First-principles data

Compound & Space group & Functional & E_f [eV atom⁻¹] \\
\hline
CuGe2LaRh & I-4m2, #119 & GGA-PBEsol & -0.69 \\
Ba6AlGa3Ge2Si2 & P1 & r²SCAN & -0.60 \\